DFT results

compound & symmetry & case & theory & remark & result & measured \\
\hline
trigonal Cd3HgSeSTe2 & #156 & m/n superlattice, m = 1, n = 1 & Stillinger-Weber (force field) & - & incompressibility 48 GPa & - \\
tetragonal Mg2TlInH6 & #123 & m/n superlattice, m = 2, n = 2 & MACE-MPA-0 (machine-learned potential) & - & cell volume per atom 12.7 Å³ per atom & - \\
orthorhombic SiGe & #51 & m/n superlattice, m = 4, n = 4 & SevenNet-0 (machine-learned potential) & - & G_H 27.75 GPa; Young's modulus (Voigt–Reuss–Hill average) 73.24 GPa & - \\
WS2 (tungsten disulfide) & - & sheet & DFT-HSE06 & - & calculated E_g^dir 2.406 eV & - \\
orthorhombic ScNbO4 (scandium niobate) & #65 & - & WC & doubtful: it includes the strain energy of another functional's geometry & ΔE_f -3.11 eV/atom & - \\
MoSTe & - & sheet, parallel-stacked bilayer with S in the hollow position & optB88-vdW & - & bilayer binding energy 0.403 J/m² & - \\
V3Mn3Pb2 & P-6m2 & - & PET-OMat-S (machine-learned potential) & - & incompressibility 94 GPa & - \\
orthorhombic Au2CuPdIn3Sn & #25 & m/n superlattice, m = 1, n = 1 & DFT-PBE & - & mean Pd–neighbor distance (9 nearest neighbors) 2.819 Å & - \\
Bi2S3 (bismuth sulfide) & - & sheet & DFT (LDA) & - & VBM depth below vacuum 6.59 eV & - \\
GeC (germanium carbide) & - & sheet & revTPSS & - & conduction band minimum below the vacuum level 2.62 eV & - \\
monoclinic Ge4SSeTe2 & #6 & - & DFT (LDA) & doubtful: the gap is so narrow that the bands may be inverted & hole conductivity effective mass (directional harmonic mean) 0.211 m0 & - \\
trigonal LaYO3 (lanthanum yttrium oxide) & #156 & m/n superlattice, m = 3, n = 3 & DFT-PBEsol & - & cell volume per atom 14.6 Å³ per atom & - \\
orthorhombic CsSnClI2 & #47 & - & AM05 & - & hole conductivity effective mass (directional harmonic mean) 0.368 m0 & - \\
tetragonal TmFe2SiGe & #107 & m/n superlattice, m = 1, n = 1 & PET-OMat-S (machine-learned potential) & - & incompressibility 133 GPa & - \\
cubic Nb6InPt & #200 & m/n superlattice, m = 1, n = 1 & SevenNet-l3i5 (machine-learned potential) & - & G_H 46.27 GPa; Young's modulus (Voigt–Reuss–Hill average) 127.4 GPa; frequency of the highest optical mode at Γ in the computed cell 204.8 cm-1; polycrystalline Poisson's ratio ν (Hill average) 0.377; longitudinal sound velocity v_l (polycrystalline) 4.868 km/s; transverse acoustic velocity v_T in polycrystalline form 2.163 km/s & - \\
cubic barium stannate & #221 & - & DFT-PBEsol & - & length of lattice vector a 4.129 Å; ρ 7.173 g/cm^3; nearest-neighbor distance averaged over all atoms 2.235 Å; mean Sn–neighbor distance (6 nearest neighbors) 2.064 Å & a = 4.116 Å (cubic), density = 7.23 g/cm³ (calculated from lattice parameter) \\
tetragonal TiSnO4 & #119 & m/n superlattice, m = 1, n = 1 & RPBE & - & cell volume per atom 13.3 Å³ per atom & - \\
monoclinic PdNiSiGe & #6 & m/n superlattice, m = 1, n = 1 & DFT-PBE & - & mean Ge–neighbor distance (8 nearest neighbors) 2.581 Å; mean Si–neighbor distance (8 nearest neighbors) 2.572 Å & - \\
SrTiO3 & P4mm & - & MACE-MPA-0+D3(BJ) (machine-learned potential) & - & ΔE_f -3.39 eV/atom & SrTiO3 (Pm-3m): formation enthalpy = -1672.4 kJ/mol (298 K) \\
tetragonal RbKCl2 & #123 & m/n superlattice, m = 3, n = 3 & DFT-PBE & - & cell volume per atom 29.8 Å³ per atom & - \\
alpha-ferrous sulfate & - & - & DFT-PBE & - & length of lattice vector a 5.299 Å; lattice parameter b 8.105 Å; unit cell dimension c 6.717 Å; ρ 3.498 g/cm^3; nearest-neighbor distance averaged over all atoms 1.577 Å; mean Fe–neighbor distance (6 nearest neighbors) 2.161 Å & density = 3.65 g/cm³ (α, CrVO4 type, powder, X-ray density) \\
W2VCrN4 & Pmm2 & 2 + 2 superlattice & DFT-PBEsol & - & N(E) within ~0.4 eV of E_F 0.550 states/eV per atom & - \\
tetragonal SnPbSeS & #123 & - & DFT-PBE & - & cell volume per atom 27.5 Å³ per atom & - \\
TaNbCN & P3m1 & 2 + 2 superlattice & DFT-PBEsol & - & ΔE_f -0.95 eV/atom & - \\
tetragonal AgAu & #123 & m/n superlattice, m = 3, n = 3 & DFT-PBEsol & - & c-axis resistivity–mean free path product 9.467 10⁻¹⁶ Ω m² & - \\
In2Ga2AsSb3 & Pmm2 & - & DFT-PBE & - & ρ 5.332 g/cm^3; nearest-neighbor distance averaged over all atoms 2.667 Å; length of lattice vector a 4.454 Å; lattice parameter b 8.949 Å; unit cell dimension c 6.323 Å; mean Ga–neighbor distance (4 nearest neighbors) 2.675 Å & - \\
zinc blende aluminum arsenide & - & - & SevenNet-0 (machine-learned potential) & - & ΔE_f -0.50 eV/atom & formation enthalpy = -27 kcal/mol \\
orthorhombic Pd2SiGe & #26 & m/n superlattice, m = 3, n = 3 & DFT-PBE & - & N(E) within ~0.4 eV of E_F 0.259 states/eV per atom & - \\
HfSTe & - & sheet, 2L, parallel, top-layer S over bottom-layer Te & DFT-PBE & - & calculated E_gap 0.00 eV & - \\
orthorhombic Pt2GeSi & #31 & - & DFT-PBE & doubtful: it includes the strain energy of another functional's geometry & ΔE_f -0.56 eV/atom & - \\
tetragonal CdMgO2 & #115 & - & BLYP & - & hole conductivity effective mass (directional harmonic mean) 0.710 m0 & - \\
rhombohedral SnGe3Te2Se2 & #160 & m/n superlattice, m = 2, n = 2 & DFT-PBEsol & - & ΔE_f -0.21 eV/atom & - \\